DFT results

1. bare rutile SnO₂(110), ordered monolayer of the amine C4H11N (R-NH2 → RNH2*, R = butyl), areal density 2.33 nm⁻², 1-molecule supercell: r2SCAN+rVV10 on rev-vdW-DF2 geometries (remark: this kind of calculation missed its lab check; sensitive to the slab's thickness; such changes were mostly too negative) vacuum level shift ΔE_vac on coating, excluding band bending -2.10 eV